α-quartz SiO2 in P3221, Ga on Si's site next to interstitial H, charge +1, spin 1/2, about C1 symmetry, nucleus: O with 2 Si at 1.59 to 1.64 Å, 2.53 Å from the atom with the most spin
functional: HSE06
remark: HSE06, which gave the structure, may spread the hole too far
atomic p spin population ρ<sub>p</sub> (PAW sphere): 0.074 electrons

InGaZnO4 in P2/m, Al on Zn's site next to interstitial O, Ga and Zn ordered in rows, charge 0, spin 1/2, about C1 symmetry, nucleus: O with 2 Ga at 1.83 to 1.88 Å and 2 Zn at 2.05 to 2.25 Å, 2.49 Å from the atom with the most spin
functional: HSE06
remark: this charge is never the stable one
atomic p spin population ρ<sub>p</sub> (PAW sphere): 0.021 electrons

m-hafnium oxide, substitutional Ru on the Hf site, charge -3, spin 1/2, about C1 symmetry, nucleus: O with 3 Hf at 2.02 to 2.12 Å, 2.99 Å from the atom with the most spin
functional: HSE06
remark: this charge is never the stable one
atomic p spin population ρ<sub>p</sub> (PAW sphere): 0.014 electrons

zinc oxide, substitutional N on the O site, charge +2, spin 1/2, about Cs symmetry, nucleus: O with 4 Zn at 1.96 to 1.99 Å, 3.28 Å from the atom with the most spin, mean of 2 alike
functional: HSE06
remark: this charge is never the stable one
atomic p spin population ρ<sub>p</sub> (PAW sphere): 0.015 electrons

monoclinic ordered Hf<sub>0.5</sub>Zr<sub>0.5</sub>O<sub>2</sub> in Pc, No. 7, substitutional Al on the Zr site, polar orthorhombic phase, Hf and Zr in alternate (001) planes, charge +1, spin 1, about C1 symmetry, nucleus: O with 2 Hf at 2.02 to 2.21 Å and 1 Zr at 2.15 Å, 2.65 Å from the atom with the most spin
functional: HSE06
remark: a lower, rearranged state exists
atomic p spin population ρ<sub>p</sub> (PAW sphere): 0.053 electrons

β-silicon nitride, substitutional Pt on the Si site, charge +1, spin 1/2, about Cs symmetry, nucleus: N with 2 Si at 1.74 Å and 1 Pt at 1.84 Å, 1.84 Å from the atom with the most spin
functional: HSE06
atomic p spin population ρ<sub>p</sub> (PAW sphere): 0.060 electrons

sapphire (alumina), O–C complex (O<sub>i</sub>–C<sub>Al</sub>), charge 0, spin 1/2, about C1 symmetry, nucleus: O with 4 Al at 1.82 to 2.08 Å, 2.23 Å from the atom with the most spin
functional: HSE06
remark: this charge is never the stable one
atomic p spin population ρ<sub>p</sub> (PAW sphere): 0.047 electrons

wurtzite AlN in P63mc, B on Al's site next to a vacancy of Al, charge 0, spin 3/2, about C1 symmetry, nucleus: N with 3 Al at 1.86 to 1.88 Å, 3.51 Å from the atom with the most spin
functional: HSE06
atomic p spin population ρ<sub>p</sub> (PAW sphere): 0.458 electrons

m-zirconia, C in an interstitial position, charge +3, spin 1/2, about C1 symmetry, nucleus: O with 1 C at 1.35 Å and 3 Zr at 2.21 to 2.35 Å, 1.35 Å from the atom with the most spin
functional: HSE06
remark: this charge is never the stable one
atomic p spin population ρ<sub>p</sub> (PAW sphere): 0.071 electrons

sinoite (disilicon dinitride oxide), vacancy–vacancy complex (V<sub>Si</sub>–V<sub>N</sub>), charge 0, spin 1/2, about C1 symmetry, nucleus: N with 2 Si at 1.71 to 1.72 Å, with the most spin
functional: HSE06
atomic p spin population ρ<sub>p</sub> (PAW sphere): 0.538 electrons